Q: What does r2SCAN+rVV10 give for CsRh(SeO<sub>4</sub>)<sub>2</sub> (space group No. 147)?
A: The volume per atom is 15.7 Å³/atom.

Q: What does GGA-PBE give for LiRhSeS (space group No. 156)?
A: The formation energy is -0.77 eV/atom.

Q: What does HSE give for Cs<sub>2</sub>MnVBr<sub>6</sub> (space group No. 225)?
A: The formation energy is -1.63 eV/atom.

Task: estimate the r²SCAN result for BaIn<sub>2</sub> (space group No. 194).
Answer: volume per atom 33.2 Å³/atom